Simulation summary

| Formula | Case | Method | Remark | Infrared intensity (per cell, field normal to the surface) [km/mol] |
|---|---|---|---|---|
| α-cristobalite SiO₂(101) slab bearing 4.9 single silanols (≡Si-OH) per square nanometer of surface | band of the bend of OH bonded to Hf and Ti (one mode per cell) at the reacting site after the step Hf-O-H* + TiCl4 → Hf-O-TiCl3* + HCl (earlier: HfCl4 binds at O-H and loses Cl as HCl, then H2O replaces the grafted group's Cl with OH, releasing HCl (three times)), slab model with a cell area of 1.6 nm² | r2SCAN+rVV10 | not checked against measurements; the product may have lower forms | 91 |
| otherwise H-terminated Si(111) | band of the B-H stretch of BH3 bonded to Si (the higher in wavenumber of 2 such; one mode per cell) at the reacting site after the step B2H6(g) → BH3* + BH3(g) (at two neighbouring top atoms (bare Si and bare Si)), slab model with a cell area of 1.2 nm² | rev-vdW-DF2 | not checked against measurements; the product may have lower forms | 39 |